trigonal GaRu$_{3}$Ti$_{2}$(10-10) (space group P-3m1) (3.7 Å slab) was studied in r2SCAN+SOC, where its E$_{vac}$ − E$_{F}$ equals 4.3 eV.